First-principles data

Within DFT (r2SCAN), SrIrGa (C2/m) is found to have a calculated Eg of 0.0 eV. Within DFT (r2SCAN), orthorhombic Mo₃W (Immm) is found to have a calculated Eg of 0.0 eV.